{"formula": "BaCaRuAlO6", "sg": "F-43m", "xc": "PBEsol+DMFT", "remark": "not the ground state", "maximum dynamically screened moment of a d shell in the paramagnetic state [Bohr magnetons]": 2.271, "largest instantaneous d-shell moment m_inst [Bohr magnetons]": 2.601}